Calculations on MgPb₂S₂Se(112̄0) (space group P3m1, trigonal) (d_slab = 6.1 Å) with HSE06 yield an electron affinity of 3.66 eV.
Calculations on AgCu₂Ni(100) (space group I4/mmm, tetragonal) (d_slab = 9.3 Å) with WC yield a density of states within about 0.2 eV of the Fermi level of 0.582 states/eV per atom.
With HSE06+D3(BJ), we obtain for a nanosheet of ordered Hf₀.₅Zr₀.₅SSe (space group C2/m, monoclinic) (2 layers thick) an electron affinity of 5.01 eV.
With TM, we obtain for the (110) surface of Ti3Fe2Pd (space group P4/mmm) (10.1 Å film) (remark: doubtful: it includes the strain energy of another functional's geometry) a surface energy of 2.63 J/m².
With r2SCAN, we obtain for CaMgTaN3 (space group P21/m) a lattice constant a of 5.850 Å, a lattice constant b of 3.138 Å and a lattice constant c of 7.804 Å.
Calculations on Cl₆KTc (space group R3̄m, rhombohedral) with PBEsol yield a density of states within about 0.4 eV of the Fermi level of 0.875 states/eV per atom.
With r2SCAN, we obtain for Al₃La₃RhSn₂(101̄0) (space group P6̄2m, hexagonal) (d_slab = 19.3 Å) a work function of 3.05 eV.
With PBEsol, we obtain for the (100) surface of MgPb2S3 (space group Immm) (7.9 Å film) an electron affinity of 3.19 eV.